- tetragonal Co<sub>3</sub>Ga (space group I4/mmm): DFT (r2SCAN) G 59.2 GPa, Young's modulus (Y) 159 GPa, ν 0.35, ρ<sub>calc</sub> 8.84 g/cc, incompressibility K 171 GPa, universal anisotropy index A^U 6.6
- orthorhombic Rb<sub>2</sub>TlMoBr<sub>6</sub> (space group Pmmn): r²SCAN+U+rVV10 average Bader volume per Rb atom 30.2 Å3, average Bader volume per Tl atom 31.4 Å3, average Bader volume per Mo atom 15.2 Å3, average Bader volume per Br atom 38.9 Å3
- tetragonal TaNbMnRu (space group P4mm): DFT (r2SCAN) G 101 GPa, Young's modulus (Y) 268 GPa, ν 0.32, ρ<sub>calc</sub> 11.9 g/cc, incompressibility K 253 GPa, universal anisotropy index A^U 0.19
- La20Cr8C12Te7 (space group Fm-3m): DFT (r2SCAN) E<sub>form</sub> -0.78 eV atom⁻¹
- CaBiO2Br (space group P21/m): DFT (r2SCAN) shortest Bi–O bond length 2.09 angstrom, shortest Ca–O bond length 2.30 angstrom, shortest Ca–Br bond length 3.00 angstrom
- orthorhombic RbGd<sub>2</sub>CuTe<sub>4</sub> (space group Cmcm): r²SCAN+rVV10 average gadolinium spin moment with its induced spin polarisation included 7 μB
- cubic TlCrBr<sub>3</sub> (space group Pm-3m): hybrid DFT (HSE06) calculated band gap 0.00 eV
- rhombohedral Ca<sub>2</sub>Mg<sub>3</sub>Pd (space group R-3m): DFT (r2SCAN) width of the hyperbolic region 0.00 eV, mean imaginary part of the interband dielectric function from 800 to 2500 nm 34